First-principles data

[r2SCAN+U] CaCoF4 [I41/a]: net magnetization = 0.00 μB/atom
[DFT-r2SCAN] CuGa2LaPd [P4/nmm, No. 129]: plasma frequency = 4.84 eV, square root of the mean-square Fermi velocity = 5.03 ×10⁵ m/s, ρ_0λ product = 11.4 ×10⁻¹⁶ Ω m², lowest plasma frequency ω_p = 3.59 eV, Drude plasma energy (maximum over directions) = 5.36 eV, ρ_0λ along the best axis = 9.10 ×10⁻¹⁶ Ω m²
[r2SCAN+rVV10] BiPu3Rb3S8 [R-3m, No. 166]: Pu spin moment magnitude (with SOC) = 4.32 μ_B, net spin moment with SOC = 13.55 μB per formula unit
[r2SCAN+rVV10] CuMnTe2 [P-4m2, No. 115]: optical absorption per unit volume of a small spherical particle in water between 400 and 700 nm = 11 μm²/μm³, optical absorption per unit volume of a small spherical particle in water between 700 and 1350 nm = 24 μm²/μm³